| formula | case | theory | remark | bond dissociation energy at 0 K [eV] |
|---|---|---|---|---|
| gas-phase dissociation Sn(tBu)(NMe2)2 → Sn(NMe2)2 + tBu | - | PBE0-D3(BJ)//ωB97X-D3(BJ) | not checked against measurements | 0.53 |
| the gas-phase dissociation ZnEt(SMe) → Zn(SMe) + C2H5 | - | PBE0-D3(BJ)//ωB97X-D3(BJ) | not checked against measurements | 2.69 |
| the gas-phase dissociation tBuNH2 → CH3C(CH2)(CH3)NH2 + H | parent molecule: tert-butylamine | CCSD(T)//ωB97X-D3(BJ) | not checked against measurements | 4.32 |
| dissociation of OsO$_{2}$ into OsO and O in the gas phase | - | ωB97M-V//ωB97X-D3(BJ) | not checked against measurements; a ground state's spin is unsure; spin-contaminated; lacks the spin-orbit correction | 6.34 |
| fragmentation of OsI into osmium and iodine atoms in the vapor phase | - | r2SCAN-D4//ωB97X-D3(BJ) | not checked against measurements; an electronic state is unsure | 2.79 |
| gas-phase dissociation MoCp2Me → MoCpMe + Cp | - | B2GP-PLYP-D3(BJ)//ωB97X-D3(BJ) | not checked against measurements | 4.44 |
| the gas-phase dissociation TaF4Cl → TaF3Cl + F | - | r2SCAN-D4//ωB97X-D3(BJ) | not checked against measurements | 6.00 |
| the gas-phase dissociation RhH(PF3) → Rh(PF3) + H | - | PBE0-D3(BJ)//ωB97X-D3(BJ) | not checked against measurements | 2.66 |
| gas-phase dissociation GaMe(SiMe3) → GaMe + SiMe3 | - | B2GP-PLYP-D3(BJ)//ωB97X-D3(BJ) | not checked against measurements | 1.27 |
| dissociation of ZrCl(OH) into Zr(OH) and Cl in the gas phase | - | r2SCAN-D4//ωB97X-D3(BJ) | not checked against measurements; a ground state's spin is unsure | 5.42 |
| the gas-phase dissociation W(NtBu)(NMe2) → W(NMe2) + NtBu | - | PBE0-D3(BJ)//ωB97X-D3(BJ) | not checked against measurements; a ground state's spin is unsure | 5.40 |
| gas-phase dissociation WCp(CO)(NO) → WCp(CO) + NO | - | PBE0-D3(BJ)//ωB97X-D3(BJ) | not checked against measurements; a ground state's spin is unsure | 3.94 |
| dissociation of SbClBr$_{2}$ into SbClBr and Br in the gas phase | - | PBE0-D3(BJ)//ωB97X-D3(BJ) | not checked against measurements | 2.80 |
| gas-phase dissociation ScMe → Sc + CH3 | - | PBE0-D3(BJ)//ωB97X-D3(BJ) | not checked against measurements | 2.35 |
| gas-phase dissociation Ta(NtBu)(OH)3 → Ta(OH)3 + NtBu | - | ωB97M-V//ωB97X-D3(BJ) | not checked against measurements | 5.74 |
| reaction LaO(OH)(g) → LaO(g) + OH(g) | - | PBE0-D3(BJ)//ωB97X-D3(BJ) | not checked against measurements | 4.61 |
| gas-phase dissociation GaH(OiPr) → GaH + OiPr | - | ωB97M-V//ωB97X-D3(BJ) | not checked against measurements | 2.29 |
| dissociation of RuI$_{4}$ into RuI$_{3}$ and I in the gas phase | - | B2GP-PLYP-D3(BJ)//ωB97X-D3(BJ) | not checked against measurements; includes a large, rough spin-orbit shift | 2.40 |
| dissociation of POCl$_{3}$ into POCl$_{2}$ and Cl in the gas phase | - | ωB97M-V//ωB97X-D3(BJ) | not checked against measurements | 3.71 |
| dissociation of C$_{2}$F$_{3}$ into C$_{2}$F$_{2}$ and F in the gas phase | parent molecule: trifluorovinyl radical | B2GP-PLYP-D3(BJ)//ωB97X-D3(BJ) | not checked against measurements | 3.07 |
| gas-phase dissociation toluene → CH2Ph + H | - | B2GP-PLYP-D3(BJ)//ωB97X-D3(BJ) | not checked against measurements; spin-contaminated | 3.88 |
| O atom loss from gaseous IrOCl2 to form IrCl2 | - | B2GP-PLYP-D3(BJ)//ωB97X-D3(BJ) | not checked against measurements | 4.59 |
| the gas-phase dissociation SnH2(OH) → SnH2 + OH | - | ωB97M-V//ωB97X-D3(BJ) | not checked against measurements | 2.72 |
| gas-phase dissociation MoCpH2 → MoCpH + H | - | B2GP-PLYP-D3(BJ)//ωB97X-D3(BJ) | not checked against measurements; a ground state's spin is unsure | 2.64 |